Formula & Symmetry & System & Theory & Remark & Result & observed \\
\hline
LiNbFeSn & F-43m & neutral Sn-on-Nb antisite, 32-atom cell & DFT (PBEsol) & doubtful: the moment doesn't fit the electron count, so bands are partly filled on this k-mesh & computed largest energy gap near the Fermi level 0.567 eV; computed energy separation between the highest filled and lowest empty states 0.000 eV & - \\
Zn2SiO4-V & Imma & Mn substituting for Si, 1 in 4 & GW (G0W0@r2SCAN) & doubtful & computed largest energy gap near the Fermi level 2.059 eV & undoped Zn2SiO4 (willemite, R-3): band gap 5.4 eV \\
ZrPd7As2 & I4/mmm, No. 139 & (100) facet, 4.0 Å thick layer & DFT (r2SCAN) & - & nearest-neighbor distance averaged over all atoms 2.522 Å; separation of the film's two opposite outermost atomic planes 2.538 Å; minimum nearest-neighbour distance 2.467 Å & - \\
AlPSe3 & C2/m, No. 12 & Sn atom occupying a P lattice site, 1 out of 6 & HSE06+D3(BJ) & - & computed largest energy gap near the Fermi level 0.900 eV; computed energy separation between the highest filled and lowest empty states 0.000 eV & - \\
spinel Ni2GeO4 & - & Se atom occupying a Ge lattice site, 1 out of 8 & DFT (PBEsol) & - & substitutional energy 4.04 eV & - \\
HfRuSi & Pnma, No. 62 & (100) facet, 12.7 Å thick layer & BLYP & - & workfunction 4.12 eV & - \\
Ga3AlAs4 & Pmm2 & Si substituting for Ga (site 2 of 2), 1 in 12 & DFT (LDA) & doubtful & substitutional energy 1.50 eV & - \\
ZrSn4S10 & C2/m & - & r2SCAN+D3(BJ) & doubtful & me* 1.36 m0 & - \\